Relaxed structures from a DFT study of the aqueous cleavage of the Ga-N bond of GaCl2(H2O)-NHGa(OH)2(H2O) (a cluster model of GaN) by HF with H3O⁺; 3 further explicit waters, its parts already together

They can include metastable forms and fragments. Learned potentials proposed many of the starting structures.

The reactants' complex (2 Cl, 1 F, 2 Ga, 17 H, 1 N and 8 O atoms, charge +1, singlet), relaxed in B3LYP-D4 in a continuum of water:
31
pbc="F F F"
O -1.161 0.52 -1.115
Ga 0.527 0.732 -0.21
O 1.605 2.144 -0.697
O 1.369 -0.496 -1.657
N 0.965 -0.572 1.193
Ga -0.314 -1.991 1.613
O -0.396 1.92 1.21
Cl 0.596 -3.43 3.008
Cl -2.235 -1.207 2.32
F -1.873 -1.746 -1.688
O -2.988 1.859 0.352
O 1.12 4.128 1.023
O 1.774 -3.123 -1.189
O -0.619 -2.935 -0.018
H -1.462 -0.441 -1.384
H 0.718 4.898 0.593
H 1.517 -1.468 -1.5
H 0.248 -3.147 -0.462
H 1.143 -0.044 2.056
H -1.365 2.04 1.069
H -1.201 -2.424 -0.757
H -3.444 2.636 -0.008
H -1.93 0.971 -0.681
H 2.322 1.881 -1.292
H -3.664 1.352 0.83
H 1.473 3.568 0.285
H 1.854 -1.03 0.96
H 2.515 -3.322 -0.593
H 1.908 -3.685 -1.97
H 0.981 -0.414 -2.543
H 0.016 2.826 1.252

The products' complex (2 Cl, 1 F, 2 Ga, 17 H, 1 N and 8 O atoms, charge +1, singlet), relaxed in B3LYP-D4 in a continuum of water:
31
pbc="F F F"
O 0.974 -2.213 2.472
Ga 0.469 -0.898 1.303
O 0.797 0.457 2.789
O -1.377 -0.281 1.121
N 1.628 0.164 0.083
Ga -1.433 0.187 -2.596
O -2.002 -1.027 -1.316
Cl -0.106 -0.739 -4.105
Cl -3.069 1.333 -3.51
F -0.378 1.378 -1.664
O 0.541 2.994 2.272
O 2.099 -2.084 -1.94
O -1.493 2.322 0.614
O 0.075 -2.258 -0.202
H 0.87 -3.087 2.068
H 0.327 0.276 3.619
H -1.469 0.716 1.105
H -1.775 -0.571 0.243
H 2.244 0.816 0.576
H 2.593 -2.865 -2.236
H -2.823 -1.491 -1.543
H 2.208 -0.445 -0.506
H 1.295 3.358 1.782
H 0.716 1.45 2.607
H -0.196 2.927 1.618
H 1.028 0.71 -0.555
H 1.651 -1.747 -2.737
H -2.345 2.777 0.528
H -1.17 2.159 -0.3
H -0.712 -1.982 -0.745
H 0.832 -2.336 -0.846

An intermediate (2 Cl, 1 F, 2 Ga, 17 H, 1 N and 8 O atoms, charge +1, singlet), relaxed in B3LYP-D4 in a continuum of water:
31
pbc="F F F"
O -1.941 -0.295 0.121
Ga -0.093 -0.841 -0.09
O 0.378 -2.439 -0.87
O -0.255 -1.748 1.815
N 1.26 0.362 0.701
Ga 0.745 1.611 2.11
O -0.115 0.081 -1.885
Cl 2.477 2.37 3.225
Cl -0.562 3.213 1.368
F -0.233 0.562 3.284
O 2.851 -2.081 -1.955
O -2.83 0.108 2.529
O 2.34 0.479 -2.676
O -2.153 1.849 -1.465
H -2.298 -0.153 1.062
H 1.951 -2.283 -1.587
H -1.013 -2.347 1.921
H -0.316 -1.093 2.545
H 2.013 -0.227 1.078
H -0.695 0.875 -1.934
H -1.993 2.69 -1.006
H 0.45 -3.153 -0.22
H -2.185 0.509 -0.414
H 2.976 -2.706 -2.685
H 2.461 0.611 -3.629
H -2.019 0.409 2.987
H -3.442 0.86 2.566
H 2.635 -0.453 -2.497
H 1.691 0.899 -0.061
H -2.882 2.016 -2.082
H 0.796 0.314 -2.253

The products' complex (2 Cl, 1 F, 2 Ga, 17 H, 1 N and 8 O atoms, charge +1, singlet), relaxed in B3LYP-D4 in a continuum of water:
31
pbc="F F F"
O 2.158 -2.025 1.334
Ga 0.624 -1.043 0.904
O 0.673 0.132 2.576
O -1.167 -0.133 0.553
N 1.63 0.281 -0.282
Ga -1.121 0.314 -3.223
O -1.719 -0.879 -1.935
Cl 0.306 -0.632 -4.608
Cl -2.748 1.385 -4.245
F -0.154 1.56 -2.268
O 0.843 2.694 2.098
O -0.588 -2.339 2.052
O -1.009 2.517 0.108
O 0.159 -2.257 -0.717
H 1.982 -2.733 1.969
H 0.78 1.127 2.422
H -1.144 0.861 0.543
H -1.531 -0.378 -0.344
H 2.02 1.052 0.267
H -0.56 -3.266 1.763
H -2.541 -1.339 -2.171
H 2.414 -0.185 -0.746
H 1.711 2.967 1.765
H 1.399 -0.136 3.163
H 0.228 2.768 1.329
H 1.043 0.701 -1.015
H -1.527 -2.086 2.036
H -1.805 3.069 0.083
H -0.754 2.352 -0.826
H -0.53 -1.859 -1.326
H 0.928 -2.487 -1.262

The reactants' complex (2 Cl, 1 F, 2 Ga, 17 H, 1 N and 8 O atoms, charge +1, singlet), relaxed in B3LYP-D4 in a continuum of water:
31
pbc="F F F"
O 0.24 0.861 -1.762
Ga -0.654 -0.032 -0.179
O -1.853 1.6 -0.201
O -1.952 -0.846 -1.569
N 0.5 -1.676 -0.15
Ga 1.778 -2.066 -1.575
O 0.488 0.89 1.17
Cl 3.334 -3.49 -0.92
Cl 0.644 -2.854 -3.314
F -1.021 2.854 1.775
O -2.405 1.044 3.064
O 2.958 1.107 0.291
O -1.915 -0.744 1.241
O 2.489 -0.383 -1.951
H 0.283 1.828 -1.693
H 3.596 0.676 0.879
H -1.62 2.219 0.582
H -2.47 -1.605 -1.249
H 1.02 -1.648 0.734
H 1.44 1.042 0.877
H 3.069 -0.347 -2.727
H -2.008 0.839 3.924
H 1.175 0.524 -1.949
H -2.802 1.405 -0.148
H -1.877 1.806 2.698
H 2.924 0.544 -0.522
H -0.121 -2.489 -0.066
H -1.666 -1.585 1.659
H -2.112 -0.088 1.995
H -1.539 -1.134 -2.403
H 0.077 1.749 1.487
